Computed values

DD-RSH-CAM gives Cd substituting for Zn in stannite CuZn2InS4 (I-42m) (25% Cd) a calculated widest band gap in the vicinity of the Fermi level of 2.541 eV and a calculated energy gap between occupied and unoccupied states of 2.541 eV.
r²SCAN+rVV10 predicts that Ru substituting for Ir (Ru_Ir) in Mn₂IrRhCo₂Al₂ (P4̄m2, No. 115) (1 in 4) has a substitution energy of 0.93 eV.